Simulation summary

We ran r2SCAN on zinc-blende silicon carbide and found that its on-site force constant of Si (in any direction) is 26.3 eV/Å².